Computed values

2H-NbSe2 (P63/mmc), I substituting for Se, 1 in 16
functional: rev-vdW-DF2
remark: doubtful: the cells may differ in a second way, such as a distortion that only some of them made, so their differences needn't come from the stated change
density of states within about 0.4 eV of the Fermi energy: 0.634 states/eV per atom

Mn₂Fe₄Ni (R3̄m), (101̄1) surface plane, 10.5 Å film
functional: GGA-PBEsol
remark: doubtful
magnetic moment per atom: 0.21 μB per atom

Sc₄Hf₃TaN₈ (R3̄m), point defect Mo_Hf, 1 in 6
functional: r2SCAN+SOC
remark: doubtful: it includes the strain energy of another functional's geometry
energy of substitution: 2.92 eV

Ca6TaO8 (Fm-3m)
functional: HSE
density of states within about 0.4 eV of the Fermi energy: 0.281 states/eV per atom
arithmetic mean of the Voigt and Reuss shear moduli: 70.80 GPa
Hill Young's modulus E_H: 174.2 GPa
stiffness matrix element C11: 198.8 GPa
stiffness matrix element C12: 62.00 GPa
stiffness matrix element C44: 72.45 GPa

NaP₃O₈ (C2/m)
functional: SevenNet-0+D3(BJ) (machine-learned potential)
remark: doubtful: it relaxed to a cell whose proportions differ from the given one's by over 8%
V/N: 10.7 Å³ per atom

CmAs (Fm3̄m), (001) surface plane, 8.7 Å film
functional: LDA
remark: doubtful: it includes the strain energy of another functional's geometry
specific surface energy: 0.90 J/m2

Mn₃Au₄ (I4/mmm), point defect Ti_Mn (14-fold site), 1 in 15
functional: r²SCAN
remark: not the ground state
energy of substitution: -0.45 eV

MnIn₂GeO₆ (R3), point defect Cu_Mn, 1 in 4
functional: r2SCAN+rVV10
remark: doubtful: the run may have ended in a false, metastable or unconverged electronic or spin state
energy of substitution: 3.08 eV

La₂YIn₃Se₆ (C2/m)
functional: SevenNet-l3i5 (machine-learned potential)
formation energy from the elements: -1.32 eV per atom

ordered PtS₀.₅Se₀.₅ (P4̄m2), point defect O_S, 1 in 8
functional: r²SCAN
calculated max. energy gap near E_F: 0.441 eV
calculated highest occupied to lowest unoccupied eigenvalue gap: 0.441 eV

Ge₂Si₅C₅Sn₂ (R3m), neutral point defect Cuᵢ, 42-atom cell, from the pure elements
functional: BEEF-vdW
remark: doubtful: it includes the strain energy of another functional's geometry
formation energy: 1.59 eV

Ba2ZrMnO6 (Fm-3m)
functional: HSE
remark: not the ground state
arithmetic mean of the Voigt and Reuss shear moduli: 113.4 GPa
Hill Young's modulus E_H: 279.7 GPa
stiffness matrix element C11: 322.5 GPa
stiffness matrix element C12: 100.9 GPa
stiffness matrix element C44: 115.2 GPa
largest on-site spin moment: 2.766 μ_B

ordered Ga₀.₅Al₀.₅As₀.₅Sb₀.₅ (Cm)
functional: GGA-PBEsol
formation energy from the elements: -0.01 eV per atom

In4Se3S (Pm), sheet, 1 layer
functional: HSE06+D3
cleavage energy: 0.19 J/m2

SiGe₂N₄ (P2₁/m), point defect Ga_Ge (site 2 of 2), 1 in 8
functional: TPSS
remark: doubtful
net magnetic moment of the simulation cell (spin only): 0.293 μ_B
largest on-site spin moment: 0.186 μ_B

Ca5Au4In (P4/mmm), Pt substituting for Au (site 2 of 2), 1 in 16
functional: SCAN+rVV10
remark: doubtful: it includes the strain energy of another functional's geometry
energy of substitution: -0.05 eV